{"formula": "subsurface H_i in W(110)", "case": "H in its lowest-energy position at 2.15–4.3 Å depth, 1.8 atoms nm⁻²", "xc": "BEEF-vdW on rescaled rev-vdW-DF2 geometries", "E_abs = E(host + H) − E(host) − ½ E(H2, gas) [eV]": 1.12}
{"formula": "bare TiO2 anatase (101) surface", "case": "O atom (bonded to H and C; donating an H bond to O) of intact adsorbed acetic acid, at a coverage of 0.86/nm²", "xc": "r²SCAN on r²SCAN+rVV10 geometries", "initial-state Bader charge of O (no core hole) [e]": -1.24, "O Bader charge (core-hole state, incl. hole charge) [e]": -0.73, "adsorbate's uptake of Bader electrons in response to core ionisation (overstates the charge transfer)": 0.18}
{"formula": "an O vacancy with added N near the interface of GeO2 on Ge(001)", "case": "0.4 Å into the amorphous GeO2 from interface 1", "xc": "r2SCAN meta-GGA", "remark": "one site in one model; one charge is only metastable; the same calculation in HSE06 missed its lab check", "thermodynamic transition level ε(+1/0) relative to the Ge valence band maximum [eV]": -0.22, "thermodynamic transition level ε(+1/-1) relative to the Ge valence band maximum [eV]": -0.17, "thermodynamic transition level ε(0/-1) relative to the Ge valence band maximum [eV]": -0.11}
{"formula": "cleavage of the Cd–S bond by HCl in water for the Cd(OH)(H2O)2-SH cluster model of CdS", "case": "extra explicit H2O: 3, etchant: 1 mol/L, preassociated, pathway: metal binds incoming ligand first", "xc": "ωB97M-V/SMD//B3LYP-D4", "remark": "this method missed its lab check; the change with temperature is unreliable; the metal has fewer neighbors than in many solids, so may react far more easily than its film; the metal may hold too few waters; ωB97M-V's barriers on metals are below measured ones", "ΔG‡ at 80 °C (maximum rise in G from the reactants or any prior minimum) [kJ/mol]": 58.4, "log10(k_Eyring/s⁻¹) per bond at 80 °C with 1 mol/L pre-associated etchant": 4.2}
{"formula": "addition Nb((CH3)3CN)(N(CH3)2)3(g) + BCl3(g) → Nb(BCl2NC(CH3)3)(N(CH3)2)3Cl(g)", "xc": "ωB97X-D3(BJ)", "TS entropy at 298 K and 1 bar relative to separated reactants (singlet pathway, step 1 of 2) [J/(mol K)]": -185.7, "ZPE correction to the TS enthalpy relative to the isolated reactants (singlet surface, step 1 of 2) [kJ/mol]": 4.0}
{"formula": "cubic In2O3", "case": "Au-on-In substitution, indium site having 6 oxygen neighbours, mean distance 2.18 Å, excess of spin-up over spin-down worth 1 μB at charge +1 and 0 μB at charge 0, charge 0 relaxed to a metastable form", "xc": "r2SCAN meta-GGA", "remark": "one charge is never the lowest (negative U); the host also self-traps holes; such barriers missed their lab check, and real ones can be far lower", "ΔEb for h⁺ capture (Marcus), initial charge state 0 [eV]": 0.01}
{"formula": "H_i defect in amorphous In-Hf-Zn oxide, cation ratio In:Hf:Zn = 3:1:2", "xc": "r2SCAN meta-GGA", "remark": "a learned potential made the glass; the activation energy is too high, to judge by measurements on In-Ga-Zn oxides", "sample-to-sample standard deviation of the long-range migration barrier out of the deepest site, charge state +1 [eV]": 0.20}
{"formula": "MgZnSe2", "sg": "P-4m2", "case": "Re on Mg's site, an ordered alloy", "xc": "r²SCAN+rVV10 with HSE06 band edges + a polaron self-interaction correction", "remark": "spin-orbit coupling matters here, and is left out; less sure for a partly filled d or f shell; the host's gap may be too narrow", "(0/+) donor level above the valence band [eV]": 2.09, "(0/+) donor level below the conduction band [eV]": 0.85}
{"formula": "lithium-doped cubic rocksalt Zn0.67Mg0.33O (4.17% of cation sites) with a compensating oxygen deficiency of 2.08% of the O sites", "case": "zero stress, one Zn30Mg16Li2O47 special quasirandom structure (SQS)", "xc": "r2SCAN meta-GGA", "remark": "the same calculation in r2SCAN+rVV10 missed its lab check", "E − Ewz [meV per formula unit]": 33.4}
{"formula": "cluster of 5 Bi atoms on the bare ZrN(100) surface", "case": "no reaction with the surface", "xc": "RPBE", "remark": "the same calculation in r2SCAN+rVV10 missed its lab check; the program warned about an electronic state; the flat form isn't level", "energy difference between heaped or upright and flat-lying structures (former minus latter) [eV]": 0.23}
{"formula": "O-vacancy defect near the interface between SiO2 and Si(110)", "case": "4.3 Å deep in the a-SiO2 layer measured from interface 1, bonded to 2 Si", "xc": "r2SCAN meta-GGA", "remark": "one site in one model; the same calculation in HSE06 missed its lab check", "effective correlation energy U for defect charge q = +1 [eV]": -2.01}
{"formula": "dissociative electron ionisation of isolated Sb(NCO)3 (products: Sb(NCO)2, NCO⁺, 2 e⁻)", "xc": "ωB97M-V//ωB97X-D3(BJ)", "remark": "not checked against measurements", "thermochemical threshold at 0 K [eV]": 15.02}
{"formula": "Si0.5Ge0.5(100)-p(2×2) (clean, asymmetric-dimer model)", "case": "N atom (bonded to 2 C and Si) of intact adsorbed SiMe2(NMe2)2, at a coverage of 0.82/nm²", "xc": "HSE06 ΔSCF on r²SCAN+rVV10 geometries", "remark": "its lab check passed, but had no case like this; one random arrangement of the alloy; at best metastable, as a reacted form is lower", "N 1s core ionization energy (relative to the vacuum level of the surface with no adsorbate, calibrated using one experimental peak) [eV]": 404.52}
{"formula": "reaction Ir(C2H4)2(acac)* → Ir(CH3C(O)CC(CH3)O)(C2H4)2* + H* on Ir(111) precovered with 5.0 C2H5 per nm²", "case": "1.61 nm² cell, acac: acetylacetonate", "xc": "harmonic transition-state theory on rev-vdW-DF2", "remark": "this method missed its lab check on clean surfaces' barriers; the barrier may be far too high, as the top wasn't joined to the reactant; no saddle, as the path falls straight to the products; may be too fast, as any rise to the separated fragments isn't counted", "log10 of the forward rate constant in s⁻¹ at 200 °C": -15.1, "log10 of the forward rate constant in s⁻¹ at 300 °C": -10.8, "log10 of the forward rate constant in s⁻¹ at 400 °C": -7.7}
{"formula": "Re", "sg": "P6_3/mmc, #194", "case": "isolated [10-10] nanowire with a diameter of 0.56 nm, made, 8 atoms per unit cell", "xc": "RPBE on rescaled r²SCAN geometries", "remark": "not checked against measurements", "formation energy per atom relative to the parent bulk crystal at 0 K [eV atom⁻¹]": 2.026, "(E − E_bulk)/A at 0 K (A the nominal surface area) [J m⁻²]": 3.04}
{"formula": "intermetallic Al3Zr", "sg": "I4/mmm, #139", "case": "freestanding 0.71 nm thick membrane with (110) surface orientation, made, D0_23 structure, 5-layer slab, both surfaces Al-terminated", "xc": "RPBE on rescaled r²SCAN geometries", "remark": "this method missed its lab check on elements' work functions", "WF [eV]": 3.99}
{"formula": "Ga2O3 in the amorphous state", "case": "O atom (bonded to 3 Ga at 1.82 to 1.99 Å) (the higher in coupling of 2 such), defect-free, melt-quenched sample 8", "xc": "r2SCAN meta-GGA", "remark": "such values missed their lab check; a learned potential made the glass", "¹⁷O quadrupole coupling constant (C_Q) [MHz]": 5.77, "η (EFG)": 0.19}
{"formula": "first transition state in the aqueous cleavage of the Si-Si bond of SiH(OH)-SiH2 in the ring SiH(OH)(SiH2)5 (a cluster model of amorphous silicon) by F⁻", "case": "3 further explicit waters, etchant at 1 mol/L, associative path; at this point: Si-F forms", "xc": "B3LYP-D4/C-PCM", "Si–Si_LG distance (LG: leaving group) [Å]": 2.347, "unsigned wavenumber of the imaginary mode [cm⁻¹]": 90, "forming Si–F bond distance [Å]": 2.197, "attack angle relative to the bond to the leaving group [degrees]": 81}
{"formula": "a-InZnO (In:Zn = 1:3)", "case": "Zn atom (bonded to 4 O; 2.48 Å from the defect) at an O vacancy (charge +2; the missing O was bonded to 1 In and 3 Zn; nearest metals Zn at 2.3 Å, Zn at 2.3 Å, Zn at 2.5 Å, In at 2.5 Å and Zn at 3.1 Å)", "xc": "LAK on r²SCAN geometries", "remark": "such values missed their lab check; a learned potential made the glass; includes a lasting rearrangement of the glass", "zinc-67 quadrupolar coupling C_Q [MHz]": 39.8}
{"formula": "amorphous In-Ga-Zn oxide (In:Ga:Zn = 2:3:1)", "case": "O atom (bonded to 1 In and 2 Ga; 2.85 Å from the defect) at an O vacancy with one H 2.5 Å away (charge -1; as H on metal; the missing O was bonded to 2 Ga and 1 Zn; the metals nearest to the vacant site are Ga at 1.4 Å, Zn at 1.6 Å, Ga at 2.9 Å, Ga at 3.4 Å and Zn at 3.4 Å)", "xc": "HSE06 on r²SCAN geometries", "remark": "such values missed their lab check; a learned potential made the glass; metals trap two of the electrons, and in HSE06 such forms are almost never as stable as charge +1", "¹⁷O quadrupole coupling constant (C_Q) [MHz]": 3.92}
{"formula": "reaction Ru(cymene)(tmm)* → Ru(cyclo[C(CH(CH3)2)CHCHC(CH2)CHCH])(tmm)* + H* on Ru(0001) precovered with 5.0 O per nm²", "case": "1.59 nm² cell, cymene: p-cymene, tmm: trimethylenemethane", "xc": "harmonic transition-state theory on optB88-vdW//rev-vdW-DF2", "remark": "the same calculation in rev-vdW-DF2 missed its lab check on clean surfaces' barriers; any barrier to entering the layer is left out; may be too fast, as any rise to the separated fragments isn't counted", "decadic logarithm of the reactive sticking coefficient at 300 °C in the absence of blocking by the layer": 0.0}
{"formula": "GeSe2 in the amorphous state", "case": "one Kr atom, TS geometry at one supercell's bottleneck, centred 2.55 Å from the nearest atom of the empty host, with a closest Kr–Se contact of 3.06 Å", "xc": "r²SCAN+rVV10", "remark": "a learned potential made the glass", "highest harmonic frequency of the guest (host atoms fixed) [cm⁻¹]": 130, "2nd highest harmonic frequency of the guest (host atoms fixed) [cm⁻¹]": 80}
{"formula": "diamond-cubic Ge", "case": "single vacancy complexed with S at a substitutional site, S = 1/2 center of roughly Cs symmetry in charge state -1, lattice constants from experiment", "xc": "PBEsol on HSE06 geometries", "remark": "probably depends on the cell's size; sensitive to the k-mesh", "net unpaired spin on all germanium atoms combined [electrons]": 0.99, "net unpaired spin on all sulfur atoms combined [electrons]": 0.01}
{"formula": "oxygen vacancy near the a-Y2O3/a-SiO2 interface", "case": "at a depth of 0.2 Å in amorphous SiO2 from interface 1, with 2 Si and 1 Y nearest neighbors, EF = E_VBM of a-Y2O3, relative to molecular O2", "xc": "HISS", "remark": "one site in one model; not converged with the cell's size; not checked against measurements", "defect formation energy in charge state +2 [eV]": 2.21}
{"formula": "Ni", "sg": "Fm-3m", "case": "free-standing 0.69 nm thick (100) film, 4 atomic layers, 300 K, current along [011]", "xc": "RPBE on rescaled PBEsol geometries", "remark": "not checked against measurements", "Sharvin conductance per unit width [G₀/nm]": 14.6, "ballistic conductance per unit cross-sectional area [×10¹⁵ S/m²]": 1.59, "ballistic conductance per area normalized to the bulk value": 0.912, "σ/σ_bulk in the constant relaxation time approximation with τ = τ_bulk": 0.863, "G↑/(G↑ + G↓) in the ballistic limit (↑ = majority spin) [%]": 32}
{"formula": "4H-SiC", "case": "O interstitial complexed with a Ga-on-Si substitution, 4H polytype, charge 0, spin 1/2, on the quasi-cubic site of Si, about Cs symmetry, nucleus: C with 4 Si at 1.86 to 1.90 Å, 2.83 Å from the atom with the most spin, mean of 2 alike", "xc": "r²SCAN on HSE06 geometries", "remark": "in a test radical the isotropic part was over 25% off the all-electron value", "A_iso(¹³C) [MHz]": 22.7, "dipolar ¹³C hyperfine coupling constant T (A∥ = a_iso + 2T) [MHz]": 4.02}
{"formula": "single Mo adatom on the Al_0.75Ta_0.25 top layer of Al(111)", "xc": "r²SCAN+rVV10", "remark": "the added element's arrangement is assumed", "energy change on swapping places with a surface atom [eV]": -2.147}
{"formula": "theta-Al2O3", "case": "N-on-O substitution, oxygen site having 3 aluminum neighbours, mean distance 1.79 Å, excess of spin-up over spin-down worth 1 μB at charge 0 and 0 μB at charge -1, charge -1 relaxed to a metastable form", "xc": "r2SCAN meta-GGA", "remark": "such energies were too low in their lab check", "classical (Franck-Condon) emission energy for radiative electron capture at charge 0 [eV]": 1.78, "vertical photoionization energy for electron emission from charge state -1 [eV]": 4.32, "vertical PL energy, valence band hole captured by the defect at q = -1 [eV]": 1.25, "vertical photoionization energy for hole emission from charge state 0 [eV]": 3.79}
{"formula": "intermetallic OsAl", "sg": "Pm-3m, #221", "case": "freestanding 0.45 nm thick membrane with (100) surface orientation, made, 3 atomic layers, symmetric Al termination", "xc": "PBEsol on rescaled r²SCAN geometries", "remark": "not checked against measurements; the relaxation wasn't fully converged", "excess energy with respect to bulk at 0 K with metallic aluminum as the reference for surplus atoms [eV atom⁻¹]": 0.471, "surface energy per nominal area at 0 K (excess atoms referenced to Al metal) [J m⁻²]": 1.26}
{"formula": "aqueous conversion of [Bi(C2H3O2)2(H2O)5]⁺ (distorted dodecahedral, singlet, ligand bound by 3 carboxyl O) to [Bi(C2H3O2)2(H2O)4]⁺ (dodecahedral, singlet, ligand bound by 4 carboxyl O)", "case": "balanced by liquid water; ligand, in any protonation state: acetate", "xc": "PBE0-D3(BJ)/SMD//B3LYP-D4 with no outer waters", "remark": "not checked against measurements", "ΔG⦵ at 25 °C [kJ/mol]": -12.3}
{"formula": "Si-terminated HfSi(210) slab with CH3I adsorbed (bulk axes b < c < a)", "xc": "r²SCAN+rVV10//rev-vdW-DF2", "remark": "the same calculation in rev-vdW-DF2 missed its lab check", "E_ads (negative if bound) [eV]": -1.05, "formation energy E_f with respect to gaseous CH4, HI and H2 [eV]": -0.31}
{"formula": "wurtzite AlN", "case": "Cr-on-Al substitution, net magnetization 4 μB (q = -1), 5 μB (q = -2)", "xc": "HSE06 hybrid DFT", "remark": "such energies were too low in their lab check", "vertical photoionization energy for electron emission from charge state -2 [eV]": 1.27, "vertical PL energy, valence band hole captured by the defect at q = -2 [eV]": 4.32}